hexagonal RbSi (rubidium silicide) in P-62m
functional: LDA
calculated energy gap: 1.07 eV

rhombohedral LaNaSeTe in R-3m
functional: r²SCAN
minimum optical phonon frequency ω<sub>min</sub> at the Γ point (imaginary modes negative): 47.68 cm^-1

orthorhombic Ba<sub>3</sub>Sr<sub>4</sub>O<sub>7</sub> in Immm, -2.4% uniaxial strain along [001]
functional: rigid-ion Morse (force field)
volume: 18.5 Å^3/atom

orthorhombic KLi<sub>2</sub>Bi in Pmmn
functional: r²SCAN
volume: 28.8 Å^3/atom

orthorhombic ZrGeO<sub>4</sub> (zirconium germanate) in Cmmm, +1.5% biaxial strain in the (001) plane, other dimensions held
functional: HSE06
calculated minimum direct band gap: 3.016 eV
elastic strain energy: 7.008 meV/atom
avg. in-plane stress (+ = tension): 6.809 GPa

rhombohedral ordered CoPSe<sub>0.75</sub>S<sub>0.25</sub> in R3
functional: LDA+U
VRH shear modulus G: 130.1 GPa
modulus of elasticity (Hill average): 310.5 GPa
highest zone-center phonon frequency of the computed cell: 441.5 cm^-1
alloy formation enthalpy from the P213 parent compounds CoPSe and CoPS: 11.05 meV/atom
ν (Hill average): 0.194
v<sub>L</sub> (polycrystal): 7.276 km/s

tetragonal Cu<sub>2</sub>Ag<sub>2</sub>Zn in I4/mmm
functional: PET-OMat-S (machine-learned potential)
VRH shear modulus G: 23.90 GPa
modulus of elasticity (Hill average): 66.69 GPa
C<sub>11</sub>: 130.5 GPa
C<sub>12</sub>: 83.97 GPa
C<sub>13</sub>: 103.6 GPa
C<sub>33</sub>: 109.7 GPa

NbWRu6Si4 in I4/mmm, at 2 GPa
functional: PET-OMat-S (machine-learned potential)
remark: without LO-TO splitting
top zone-centre optical mode: 403 cm^-1

monoclinic Cs<sub>2</sub>AcLaSe<sub>4</sub> in P2/m
functional: HSE06
calculated minimum direct band gap: 3.066 eV
harmonic mean of the directional hole effective masses: 0.623 mₑ
VRH shear modulus G: 17.87 GPa
modulus of elasticity (Hill average): 45.10 GPa
ν (Hill average): 0.262
v<sub>L</sub> (polycrystal): 3.256 km/s

orthorhombic ordered K<sub>0.5</sub>Na<sub>2.5</sub>H<sub>2</sub>F in Cmmm
functional: r²SCAN
average bond length from Na to its 6 closest atoms: 2.442 angstrom

tetragonal HfRhPtSi in I-4m2
functional: PBEsol
remark: doubtful: the cell is unstable against strain in DFT
C<sub>11</sub>: 215.4 GPa
C<sub>12</sub>: 253.1 GPa
C<sub>13</sub>: 173.5 GPa
C<sub>33</sub>: 319.9 GPa
C<sub>44</sub>: 39.27 GPa

orthorhombic ordered K<sub>2.5</sub>Rb<sub>0.5</sub>Au<sub>2</sub>Br<sub>0.5</sub>Cl<sub>0.5</sub> in Imm2
functional: r²SCAN
volume: 30.7 Å^3/atom

monoclinic MgBe<sub>2</sub>SeS<sub>2</sub> in Cc
functional: optB86b-vdW
volume: 17.9 Å^3/atom

orthorhombic Sc<sub>2</sub>ZrN<sub>2</sub> in Immm
functional: PBEsol
bulk modulus K: 163 GPa

cubic Na<sub>2</sub>AgSn in F-43m
functional: PET-OMAD-S (machine-learned potential)
remark: without LO-TO splitting
top zone-centre optical mode: 197 cm^-1

AlInS3 in Cc
functional: HSE06
calculated energy gap: 3.17 eV